LiPt in No. 221 by PBE -> E_form -0.48 eV per atom
Ac₃Th₆C₇ in No. 164 by r2SCAN+rVV10 -> largest atom-resolved magnetic moment 0.19 μB, magnetisation μ0M 0.03 T, absolute spin polarisation at the Fermi level 0.0 %